r²SCAN ΔSCF on r²SCAN+rVV10 geometries predicts that a Si atom (in C4H12NSi; bonded to 2 H and N, and to O of the surface) of the adsorbed product of the step SiH2(NEt2)2 → SiH2(NEt2)* + NEt2* on bare (-111) surface of monoclinic HfO2 (adsorption density 0.76 nm⁻²) (remark: its lab check passed, but had no case like this; the product may have lower forms) has a binding energy Eb of the silicon 2p3/2 level with respect to the vacuum level of the surface without adsorbates (calibrated to one measured line) of 106.85 eV.
HSE06 gives Tc on Sn's site in rutile SnO2 (P42/mnm) (in its lowest form at each charge) (remark: not checked against measurements) a trap level Et − Ev (1+/2+) of 0.86 eV, a dε(+2/+1)/dP, referenced to the VBM of 3 meV/GPa and a rate of change with pressure of EC − ET for the (+2/+1) level of 52 meV/GPa.
DD-r²SCAN predicts that a defect pair of Ti at the Al position and S at the N position in wurtzite aluminium nitride (P6_3mc) (lowest formation energy configuration for each q) (remark: the pair may not be bound; not checked against measurements) has a trap level Et − Ev (1+/2+) of 2.96 eV, a dε(+2/+1)/dP, referenced to the VBM of 9 meV/GPa and a rate of change with pressure of EC − ET for the (+2/+1) level of 35 meV/GPa.
r²SCAN+rVV10 predicts that a single Hf adatom at a densely packed step edge of W(110) (remark: the slab's magnetism may be an artefact) has a minimum W distance at the step's foot of 2.70 Å, a Bader charge at the step's foot of 0.96 e and a Hirshfeld spin moment, absolute value, at the step's foot of 0.01 μ_B.
DD-PBE0 on HSE06 geometries gives a defect pair of F at the O position and F at the O position in rutile titanium(IV) oxide (P4_2/mnm) (charge 0, spin 1, about C2 symmetry, nucleus: Ti with 6 O at 1.91 to 2.00 Å, 3.56 Å from the atom with the most spin, mean of 2 alike) (remark: hardly checked against measurements for such a metal; much of the isotropic part may be the PAW potential's error; the orbital term is left out, and may be large) an isotropic hyperfine parameter a for ⁴⁷Ti of -1.12 MHz.
PBEsol ΔSCF on r²SCAN+rVV10 geometries predicts that a Zr atom (bonded to 4 Cl, and to 2 O of the surface) of intact adsorbed ZrCl4 on bare a-Al2O3 (adsorption density 0.90 nm⁻²) (remark: its lab check passed, but had no case like this; one small patch, and a learned potential made the glass; its calibration, in a metal, may not carry over; at best metastable, as a reacted form is lower; less sure for a transition metal in a compound) has a binding energy Eb of the zirconium 3d5/2 level with respect to the vacuum level of the surface without adsorbates (calibrated to one measured line) of 187.96 eV.
a mean-field microkinetic model on rev-vdW-DF2 (worse than guessing on published processes) gives thermal ALD of Ni2Al3 on Al-terminated Ni2Al3(10-11) from Ni(EtCp)2, then Al(N(CH3)2)3, then H2 (doses: 10 Pa for 2 s then 100 Pa for 10 s then 100 Pa for 10 s, with 5 s purges) (remark: this model missed its lab check; the model has no sink for the precursor's carbon, so any that stays limits growth; saturation is unsure, as dense layers rebuild the surface; no growth of Ni2Al3, with solid AlN favoured; that may be false, as this functional puts deposition too far uphill) a net areal density of Al atoms added per cycle at 100 °C of 0.00 atoms/nm² and a net areal density of Ni atoms added per cycle at 100 °C of 0.00 atoms/nm².
r²SCAN molecular dynamics gives the recoil ejection of H from the surface of H-modified Si(100) (3.4 H atoms/nm² added to the clean p(2×2) buckled-dimer surface) (outward normal impulse on an outermost hydrogen atom bound to 1 surface silicon atom, 1.18 nm² simulation cell at 0 K) (remark: this method missed its lab check on differences between elements' cohesive energies) a minimum recoil kinetic energy needed to escape the surface of 3.60 eV and a recoil threshold in units of the frozen-atom removal energy of 1.03.
HSE06 on r²SCAN geometries predicts that a Zn atom (neighbours O at 1.87, 2.00 and 2.01 Å; nearest metal In at 2.86 Å; 2.04 Å from the defect) at an O vacancy with one H 3.3 Å away (charge 0; as H on metal; the missing O was bonded to 4 Zn; the metals nearest to the vacant site are In at 1.8 Å, Zn at 2.0 Å, Zn at 2.1 Å, In at 2.5 Å and Zn at 3.4 Å) in amorphous indium zinc oxide with an atomic In:Zn ratio of 1:5 (remark: not checked against measurements; a learned potential made the glass; it may ionize in a larger cell; the isotropic part lacks core polarization; this form is never the stable one in HSE06) has an isotropic HFCC of ⁶⁷Zn of 208 MHz, a principal value of A(⁶⁷Zn) with the smallest magnitude of 199 MHz, an intermediate-magnitude principal value of the ⁶⁷Zn hyperfine tensor of 199 MHz and a principal ⁶⁷Zn HFCC (largest in magnitude) of 226 MHz.
RPBE on rescaled r²SCAN geometries predicts that an unsupported 0.76-nm-thick nanosheet with (10-10) faces, made of Ti (titanium) (P6_3/mmc) (conduction along [0001] at 300 K, 6 layers of atoms, each face ending in Ti and cut 0.85 Å above the layer beneath) (remark: not checked against measurements; a lower magnetic state may have been missed; the relaxation wasn't fully converged; functionals differ widely on its moments) has a ballistic conductance divided by width (Gb/W) of 6.11 G₀/nm, a ballistic Landauer conductance per cross-sectional area G/A of 0.614 ×10¹⁵ S/m², an area-normalized ballistic conductance relative to bulk of 0.890, a relative conductivity σ/σ_bulk (constant-τ approximation, same τ for both) of 0.565 and a G↑/(G↑ + G↓) in the ballistic limit (↑ = majority spin) of 69 %.
r²SCAN gives Ru substituting for Cu at the coincidence interface of Al-terminated θ-CuAl2(001) with Ta-terminated WC-type TaN(0001) (1 solute per 1.08 nm², 3:15 surface unit cell match, twist angle 15°, TaN strain 0.1% and -3.7%) (remark: this method missed its lab check; an idealized interface, with no sites tried inside the TaN; the host has moments that may be an artifact; the conductor would break within itself first; the fracture surfaces are metastable) a Rice-Wang change in work of separation per solute atom, solute on the CuAl2 fracture surface (negative if embrittling) of -0.17 eV and a change in work of separation per unit area, solute on the CuAl2 fracture surface of -0.03 J/m2.
rev-vdW-DF2 predicts that the reaction Si3H8* + F* → SiH3SiH2SiH2* + HF* on Mo/Si-terminated tetragonal MoSi2(110) (remark: not checked against measurements; an adsorbate has partly split; a bond is so stretched that an adsorbate may be little more than its pieces) has a ΔrE for separately adsorbed species of 0.78 eV.
PBEsol on HSE06 geometries predicts that a defect pair of Zn at the Ga position and Fe at the Ga position in hexagonal gallium mononitride (charge -1, spin 5/2, about Cs symmetry, nucleus: Ga with 4 N at 1.94 to 1.95 Å, 3.19 Å from the atom with the most spin, mean of 2 alike, the higher in isotropic coupling's size of 2 such) (remark: the isotropic part lacks core polarization) has an A_iso(⁶⁹Ga) of 10.4 MHz and an axial hyperfine coupling constant b of ⁶⁹Ga (with A∥ = a + 2b) of 1.10 MHz.
RPBE//rev-vdW-DF2 predicts that the reaction Ti(CH2)(CH3)Cp2* → Ti(CH3)Cp2* + CH2* on Si-terminated TiSi(210) (axes b < c < a) (remark: this method puts whole depositions too far uphill) has a ΔrE for separately adsorbed species of -0.11 eV.
HSE06 gives Cl at the P position in cubic boron monophosphide (remark: unreliable, as a larger cell changes the relaxation energy greatly) a reorganisation energy λ for electron capture by a centre of charge +2 of 0.21 eV.
r²SCAN+rVV10 gives the etch step (*O)SiF3 + HF(g) + NH3(g) → *OH + NH3(g) + SiF4(g) (HF breaking the last Si-O back bond, with NH3 as the proton's relay) on hydroxylated α-cristobalite SiO2(101) (4.9 OH/nm², single silanols) (lateral cell size: 1.63 nm²) a vacuum-referenced highest occupied eigenvalue of the slab prior to the step of -8.28 eV, a pre-reaction lowest unoccupied energy level of the slab with respect to vacuum of -1.60 eV, a highest occupied energy level of the slab relative to vacuum after the reaction step and removal of any gaseous product of -7.98 eV and an E_LUMO − E_vac of the slab (after the step, any gaseous product desorbed) of -1.41 eV.
DD-r²SCAN gives a defect pair of N at the O position and Ge at the La position in A-type lanthanum sesquioxide (lowest formation energy configuration for each q) (remark: not checked against measurements) a trap level Et − Ev (2+/3+) of 2.20 eV, a dε(+3/+2)/dP, referenced to the VBM of -36 meV/GPa and a rate of change with pressure of EC − ET for the (+3/+2) level of 39 meV/GPa.
rev-vdW-DF2 gives the elementary step AlH(CH3)2* → Al(CH3)2* + H* on Al3Sc(111) (Al/Sc termination, I precoverage 5.2 nm⁻²) (periodic surface cell of 1.16 square nanometres) (remark: this method puts whole depositions too far uphill; an adsorbed state may be short-lived; the layer rearranges into a higher form than its reference, and a lower one may exist) a ΔrE for separately adsorbed species of -0.30 eV.
harmonic transition-state theory on rev-vdW-DF2 predicts that Ru(CH2CHCHCH2)(CO)3* dissociation to Ru(CH2CHCHCH2)(CO)2* + CO* on CO-precovered Ru(0001) (7.5 CO nm⁻²) (periodic surface cell of 1.59 square nanometres) (remark: this method missed its lab check on clean surfaces' barriers; the saddle has no imaginary mode on a rigid slab; may be too fast, as any rise to the separated fragments isn't counted) has a log10(kf/s⁻¹) at 200 °C of 12.4, a log10(kf/s⁻¹) at 300 °C of 12.5, a log10(kf/s⁻¹) at 400 °C of 12.5 and a log10 of the reactive uptake coefficient at 300 °C, excluding site blocking by the layer of 0.0.
HSE06 on r²SCAN geometries predicts that a Zn atom (bonded to 4 O; 3.51 Å from the defect) at interstitial H (charge -1; as H on metal; nearest metals Ga at 1.6 Å, Ga at 2.3 Å, Ga at 2.6 Å, Ga at 3.0 Å and Ga at 3.2 Å) in amorphous gallium zinc oxide with an atomic Ga:Zn ratio of 5:1 (remark: such values missed their lab check; a learned potential made the glass; usually not the lowest form at this charge) has a ⁶⁷Zn quadrupole coupling C_Q (eQV_zz/h) of -5.4 MHz.
RPBE on r²SCAN+rVV10 geometries predicts that single Cs atom on free-standing ML 1T-ZrS2 with a top-bottom S vacancy pair at the shortest possible separation (remark: the same calculation in r2SCAN+rVV10 missed its lab check; the empty opening is metastable) has an E_ads at the most favorable site, referenced to the isolated atom, positive for binding of 2.32 eV, a transition-state energy relative to the isolated atom, for passage through the sheet of 0.68 eV, an energy relative to an adatom on the pristine sheet at its deepest site of 0.35 eV and an energy relative to an adatom on the pristine sheet at the transition state for passing through of 3.35 eV.
DD-PBE0 on HSE06 geometries predicts that a defect pair of Al at the Si position and Al at the Si position in zircon (ZrSiO4) (charge -1, spin 1/2, about Cs symmetry, nucleus: O with 1 Al at 1.73 Å and 2 Zr at 2.05 to 2.20 Å, 2.78 Å from the atom with the most spin, mean of 2 alike) (remark: this charge is never the stable one; the sign means little, as η is near 1) has an e²qQ/h for ¹⁷O of 0.78 MHz.
HSE06 gives Y_Mo with adjacent adsorbed H in monolayer 2H-MoS2 without substrate (remark: an unsure charge correction; such values missed their lab check) a trap level Et − Ev (2-/1-) of 2.04 eV, a trap depth Ec − Et (2-/1-) of 0.18 eV and a (-1/-2) charge transition level relative to the vacuum level of -4.33 eV.
HSE06-D3//r²SCAN+rVV10 predicts that Zr(NEtMe)4 adsorbed on bare wurtzite ZnO(10-10) (coverage 0.54 per nm², intact) (remark: not checked against measurements) has an E_slab+ads − E_slab − E_ads,free of -3.98 eV.
r²SCAN+rVV10 gives the band of the twist of NH2 bonded to two Ir (the higher in wavenumber of 2 such; one mode per cell) at the reacting site after the step N2H4 → NH2* + NH2* (N2H4 dissociates at its N-N bond) on pristine Ir(111) (slab model with a cell area of 1.0 nm²) (remark: not checked against measurements; the product may have lower forms) an infrared band strength per cell for out-of-plane polarisation of 0.0 km/mol.
PBEsol on r²SCAN geometries gives chromium impurity atoms dissolved in Ta4N5 (I4/m) (chemical-potential range limited by precipitation of the pure elements or by vacancies forming spontaneously, without other compounds as competing phases) (remark: not checked against measurements; this route is in doubt) an activation energy for interstitial diffusion at equilibrium under Ta-rich conditions, referenced to the most stable site of 5.03 eV and an activation energy for interstitial diffusion at equilibrium under N-rich conditions, referenced to the most stable site of 7.11 eV.
HSE06 on r²SCAN geometries predicts that an O atom (bonded to 2 Ga and 1 Zn; 3.39 Å from the defect) at an O vacancy (charge 0; the missing O was bonded to 1 In, 2 Ga and 1 Zn; nearest metals Ga at 1.5 Å, Zn at 1.7 Å, Ga at 2.3 Å, In at 2.3 Å and Ga at 3.5 Å) in amorphous In-Ga-Zn-O (In:Ga:Zn = 1:4:1) (remark: such values missed their lab check; a learned potential made the glass) has a ¹⁷O C_Q of 4.13 MHz.
r²SCAN+rVV10//rev-vdW-DF2 gives the reaction HfI4(g) + 1/2 H2(g) + NH3(g) → HfN(s) + 4 HI(g) (remark: this method missed its lab check, putting depositions too far uphill) a ΔE_elec of reaction of 2.36 eV, a reaction free energy at 200 °C with each gas at 1 bar of 1.14 eV, a reaction free energy at 300 °C with each gas at 1 bar of 0.97 eV and a reaction free energy at 400 °C with each gas at 1 bar of 0.79 eV.
HISS predicts that an O vacancy with 2 N in place of 2 O beside it near the interface of orthorhombic HfO2(100) on amorphous SiO2 (at a depth of 0.7 Å in orthorhombic HfO2, measured from interface 1) (remark: one site in one model; a metastable level in HSE06; involves a charge at which two N have bonded as N2 or its anion; the defect moves or rebonds away from this site; includes a wider rearrangement of the stack; the same calculation in HSE06 missed its lab check) has an ε(+5/+4) − E_VBM (orthorhombic HfO2) of 1.66 eV, an ε(+3/+2) − E_VBM (orthorhombic HfO2) of 4.25 eV and an ε(+2/+1) − E_VBM (orthorhombic HfO2) of 5.44 eV.
DD-PBE0 on HSE06 geometries gives Tc on In's site in bixbyite In2O3 (Ia-3) (charge +2, spin 1, on the In site with 6 O at a mean 2.19 Å, about C2 symmetry, nucleus: In with 6 O at 2.10 to 2.32 Å, 3.87 Å from the atom with the most spin, mean of 2 alike) (remark: the isotropic part lacks core polarization) an isotropic part of the ¹¹⁵In hyperfine interaction of 10.2 MHz and an anisotropic ¹¹⁵In hyperfine interaction constant b (A∥ = a + 2b) of 0.42 MHz.
TASK on r²SCAN geometries predicts that heavily Pb-doped GaN (P6₃mc) at a doping level of 6.1×10²⁰ cm⁻³ (1.39% of Ga replaced) (periodically repeated neutral dopants, lattice constants fixed at the undoped r2SCAN values, no SOC) (remark: not checked against measurements) has a calculated band centre of the majority-spin Pb s impurity band in the band gap above the VBM of 2.11 eV, a calculated lowest energy of the majority-spin Pb s-like state in the forbidden gap, measured from the valence-band maximum of 1.96 eV, a calculated top of the spin-majority Pb s states within the gap relative to the valence band maximum of 2.15 eV, a percent occupancy of the majority-spin Pb s level in the forbidden gap of 100 % and a fraction of the majority-spin Pb s in-gap state localized on Pb of 32 %.
r²SCAN molecular dynamics gives a primary knock-on oxygen atom in Si2N2O (disilicon dinitride oxide) (200-atom sinoite supercell with a > b > c at 0 K, struck atom 2-fold coordinated by Si, momentum along [-0.39 1 -0.21], at 48° to the direction of a bonded atom, initial line of flight passing 0.6 Å from the N atom 2.6 Å ahead) a maximum displacement of the primary knock-on atom after a recoil of 11.9 eV of 1.67 Å, a maximum displacement of the primary knock-on atom after a recoil of 14.3 eV of 1.89 Å, a maximum displacement of the primary knock-on atom after a recoil of 17.2 eV of 2.30 Å, a maximum displacement of the primary knock-on atom after a recoil of 20.6 eV of 3.65 Å, a maximum displacement of the primary knock-on atom after a recoil of 22.6 eV of 5.96 Å and a maximum displacement of the primary knock-on atom after a recoil of 24.8 eV of 5.71 Å.